Calculated properties

Q: What does r2SCAN on HSE06 geometries give for vanadium incorporated on the zirconium sublattice in m-zirconium dioxide (charge 0, spin 1/2, about C1 symmetry, nucleus: V with 6 O at 1.76 to 2.35 Å, part of the defect and with the most spin) (remark: not checked against measurements)?
A: The ⁵¹V quadrupolar coupling constant is -9.02 MHz.

Q: What does HSE06 hybrid DFT give for vanadium (V, which isn't a vacancy) on Si's site next to interstitial F in 4H-SiC (P63mc) (4H polytype, charge -1, spin 1/2, on the hexagonal site of Si, about Cs symmetry, nucleus: V with 1 F at 1.89 Å and 4 C at 1.99 to 2.03 Å, part of the defect and with the most spin) (remark: not checked against measurements; a mean over unlike nuclei or directions; the sign means little, as η is near 1)?
A: The ⁵¹V quadrupolar coupling constant is -10.6 MHz and the η is 0.94.